Simulation summary

According to HSE06 hybrid DFT, hydrogen at an interstitial site complexed with a substitutional silver atom in c-silicon (charge +1, spin 1/2, about C1 symmetry, nucleus: H with 1 Si at 1.55 Å and 1 Ag at 1.77 Å, part of the defect, 2.97 Å from the atom with the most spin) has a smallest-magnitude principal value of the ¹H hyperfine tensor of -4.17 MHz, a ¹H hyperfine parameter A<sub>2</sub> (principal values ordered by magnitude) of -11.1 MHz and a ¹H principal hyperfine coupling constant (largest in magnitude) of -13.6 MHz. At the HSE06 hybrid DFT level, a vacancy of As next to interstitial H in zinc-blende GaAs (F-43m) (charge +1, spin 1/2, about Cs symmetry, nucleus: H with 1 Ga at 1.60 Å, part of the defect, 2.79 Å from the atom with the most spin) (remark: this charge is never the stable one) shows a smallest-magnitude principal value of the ¹H hyperfine tensor of 13.6 MHz, a ¹H hyperfine parameter A<sub>2</sub> (principal values ordered by magnitude) of 14.6 MHz and a ¹H principal hyperfine coupling constant (largest in magnitude) of 30.3 MHz. According to HSE06 hybrid DFT, hydrogen at an interstitial site complexed with a fluorine atom occupying an oxygen lattice site in HfZrO<sub>4</sub> (HZO) (Pc, #7) (polar orthorhombic phase, Hf and Zr in alternate (001) planes, charge -1, spin 1/2, on the O site with 1 Hf and 2 Zr at a mean 2.11 Å, about C1 symmetry, nucleus: H with 2 Zr at 2.04 to 2.16 Å, 1 Hf at 2.05 Å, 1 F at 2.10 Å and 3 O at 2.24 to 2.32 Å, part of the defect, 2.16 Å from the atom with the most spin) (remark: this charge is never the stable one) has a smallest-magnitude principal value of the ¹H hyperfine tensor of -9.60 MHz, a ¹H hyperfine parameter A<sub>2</sub> (principal values ordered by magnitude) of -19.3 MHz and a ¹H principal hyperfine coupling constant (largest in magnitude) of -29.5 MHz. According to HSE06 hybrid DFT, hydrogen at an interstitial site complexed with hydrogen at an interstitial site in rutile titanium dioxide (P4<sub>2</sub>/mnm, #136) (charge 0, spin 1, about C1 symmetry, nucleus: H with 1 O at 0.98 Å, part of the defect, 3.69 Å from the atom with the most spin) has a smallest-magnitude principal value of the ¹H hyperfine tensor of -0.38 MHz, a ¹H hyperfine parameter A<sub>2</sub> (principal values ordered by magnitude) of -0.86 MHz and a ¹H principal hyperfine coupling constant (largest in magnitude) of 1.20 MHz. According to HSE06 hybrid DFT, hydrogen at an interstitial site in zinc-blende silicon carbide (3C polytype, charge 0, spin 1/2, about Cs symmetry, nucleus: H with 1 C at 1.08 Å and 1 Si at 1.66 Å, part of the defect, 1.66 Å from the atom with the most spin) (remark: this charge is never the stable one; the cell is far too small for this state) has a smallest-magnitude principal value of the ¹H hyperfine tensor of 2.94 MHz, a ¹H hyperfine parameter A<sub>2</sub> (principal values ordered by magnitude) of -9.76 MHz and a ¹H principal hyperfine coupling constant (largest in magnitude) of -9.76 MHz. At the HSE06 hybrid DFT level, C on Al's site next to interstitial H in α-Al2O3 (R-3c) (charge -1, spin 1/2, about C1 symmetry, nucleus: H with 1 C at 1.05 Å, part of the defect, 1.05 Å from the atom with the most spin) (remark: this charge is never the stable one) shows a smallest-magnitude principal value of the ¹H hyperfine tensor of 19.6 MHz, a ¹H hyperfine parameter A<sub>2</sub> (principal values ordered by magnitude) of -29.8 MHz and a ¹H principal hyperfine coupling constant (largest in magnitude) of -54.7 MHz. At the HSE06 hybrid DFT level, interstitial H next to interstitial H in monoclinic HfO2 (P21/c) (charge +1, spin 1/2, about C1 symmetry, nucleus: H with 1 O at 0.98 Å and 1 Hf at 2.37 Å, part of the defect, 2.37 Å from the atom with the most spin) (remark: this charge is never the stable one) shows a smallest-magnitude principal value of the ¹H hyperfine tensor of 4.32 MHz, a ¹H hyperfine parameter A<sub>2</sub> (principal values ordered by magnitude) of 5.38 MHz and a ¹H principal hyperfine coupling constant (largest in magnitude) of 11.1 MHz. At the HSE06 hybrid DFT level, hydrogen at an interstitial site complexed with a magnesium atom occupying a silicon lattice site in beta-silicon nitride (charge 0, spin 1/2, about Cs symmetry, nucleus: H with 1 N at 1.03 Å and 1 Mg at 2.12 Å, part of the defect, 3.75 Å from the atom with the most spin) shows a smallest-magnitude principal value of the ¹H hyperfine tensor of -0.99 MHz, a ¹H hyperfine parameter A<sub>2</sub> (principal values ordered by magnitude) of -1.23 MHz and a ¹H principal hyperfine coupling constant (largest in magnitude) of 2.17 MHz. At the HSE06 hybrid DFT level, interstitial H next to interstitial O in alpha-quartz SiO2 (P3221) (charge 0, spin 1/2, about C1 symmetry, nucleus: H with 1 O at 0.98 Å, part of the defect, 0.98 Å from the atom with the most spin) shows a smallest-magnitude principal value of the ¹H hyperfine tensor of 20.6 MHz, a ¹H hyperfine parameter A<sub>2</sub> (principal values ordered by magnitude) of -67.6 MHz and a ¹H principal hyperfine coupling constant (largest in magnitude) of -105 MHz.